First-principles data

Crystal	System	Method	Remark	O-H stretching mode frequency (harmonic) [cm^-1]	O–H bond distance [Å]	QTAIM charge of H [e]
H interstitial in an amorphous In-Ga mixed oxide (In:Ga = 1:2 by moles of metal)	charge state q = +1, hydroxyl with r(O–Ga) = 1.88, 1.90 Å and r(H···O) = 1.77 Å to the next O	DFT (r2SCAN)	a learned potential made the glass; this method's wavenumbers just missed their lab check	3170	0.996	0.65
H at an interstitial site in a-InGaZnO4	-1 charge, hydroxyl H on an O linked to Zn at 2.04 Å and Ga at 2.06, 2.20 Å, next O at 1.86 Å from H	DFT (r2SCAN)	a learned potential made the glass; this method's wavenumbers just missed their lab check	3501	0.977	0.60
H interstitial in amorphous In-Ga-Zn-O (In:Ga:Zn = 2:1:2)	hydroxyl O bridging two Zn at 1.96 and 2.24 Å and one Ga at 1.96 Å, 1.65 Å between H and the next-closest O, defect in the -1 state	DFT (r2SCAN)	a learned potential made the glass; this method's wavenumbers just missed their lab check	2951	1.004	0.62
H interstitial in an amorphous In-Ga mixed oxide (In:Ga = 1:1 by moles of metal)	charge state q = -1, hydroxyl with r(O–Ga) = 1.91, 1.99 Å and r(H···O) = 2.6 Å to the next O	DFT (r2SCAN)	a learned potential made the glass; this method's wavenumbers just missed their lab check	3196	0.989	0.52
interstitial H in amorphous In-Ga-Zn oxide (In:Ga:Zn = 5:1:3)	charge -1, as a hydroxyl whose O is bonded to Zn at 2.13 Å, In at 2.29 Å, In at 2.31 Å, with the next O 2.42 Å from H	DFT (r2SCAN)	a learned potential made the glass; this method's wavenumbers just missed their lab check	3752	0.965	0.55
H interstitial in an amorphous Ga-Zn mixed oxide (Ga:Zn = 1:1 by moles of metal)	charge state -1, OH group bound to Ga (1.83 Å) and Zn (2.03 Å) through O, H···O distance to the next O 1.69 Å	DFT (r2SCAN)	a learned potential made the glass; this method's wavenumbers just missed their lab check	3107	0.997	0.62
interstitial H in amorphous In-Ga-Zn oxide (In:Ga:Zn = 1:1:2)	charge -1, as a hydroxyl whose O is bonded to Zn at 1.98 Å, In at 2.24 Å, In at 2.39 Å, with the next O 2.41 Å from H	DFT (r2SCAN)	a learned potential made the glass; this method's wavenumbers just missed their lab check	3699	0.968	0.55
H interstitial in an amorphous Ga-Zn mixed oxide (Ga:Zn = 1:2 by moles of metal)	charge state q = -1, hydroxyl with r(O–Zn) = 1.93, 1.97 Å and r(H···O) = 1.97 Å to the next O	DFT (r2SCAN)	a learned potential made the glass; this method's wavenumbers just missed their lab check	3583	0.971	0.58
interstitial H in amorphous In-Zn oxide (In:Zn = 1:2)	charge -1, as a hydroxyl whose O is bonded to Zn at 1.90 Å, Zn at 2.05 Å, with the next O 1.55 Å from H	DFT (r2SCAN)	a learned potential made the glass; this method's wavenumbers just missed their lab check	2843	1.007	0.61
H interstitial in an amorphous In-Ga mixed oxide (In:Ga = 1:5 by moles of metal)	charge state -1, OH group bound to Ga (1.87 Å) and In (2.19 Å) through O, H···O distance to the next O 1.63 Å	DFT (r2SCAN)	a learned potential made the glass; this method's wavenumbers just missed their lab check	3140	0.992	0.63
H at an interstitial site in a-In2O3	charge +1, H bonded to an O whose In neighbours lie at 2.19, 2.25, 2.54 Å, next O at 2.04 Å from the H	DFT (r2SCAN)	a learned potential made the glass; this method's wavenumbers just missed their lab check	3523	0.978	0.59
H interstitial in amorphous In-Ga-Zn-O (In:Ga:Zn = 1:1:4)	charge state q = +1, hydroxyl with r(O–Zn) = 1.86, 1.94 Å and r(H···O) = 1.62 Å to the next O	DFT (r2SCAN)	a learned potential made the glass; this method's wavenumbers just missed their lab check	3092	0.995	0.63
H interstitial in an amorphous Ga-Zn mixed oxide (Ga:Zn = 2:1 by moles of metal)	charge state -1, OH group bound to Zn (1.93 Å) and Ga (1.94 Å) through O, H···O distance to the next O 1.98 Å	DFT (r2SCAN)	a learned potential made the glass; this method's wavenumbers just missed their lab check	3592	0.973	0.59
H interstitial in amorphous In-Ga-Zn-O (In:Ga:Zn = 1:3:6)	q = -1, hydroxyl site: O coordinated by Zn (1.94 Å), Zn (2.07 Å), Ga (2.34 Å), next O 1.92 Å away from H	DFT (r2SCAN)	a learned potential made the glass; this method's wavenumbers just missed their lab check	3475	0.979	0.60
H interstitial in an amorphous In-Zn mixed oxide (In:Zn = 1:3 by moles of metal)	charge state -1, OH group bound to Zn (1.99 Å) and In (2.17 Å) through O, H···O distance to the next O 1.61 Å	DFT (r2SCAN)	a learned potential made the glass; this method's wavenumbers just missed their lab check	3022	0.998	0.62
H interstitial in amorphous In-Ga-Zn-O (In:Ga:Zn = 2:2:1)	charge +1, H bonded to an O whose In neighbours lie at 2.16, 2.24, 2.30 Å, next O at 1.54 Å from the H	DFT (r2SCAN)	a learned potential made the glass; this method's wavenumbers just missed their lab check	2699	1.020	0.62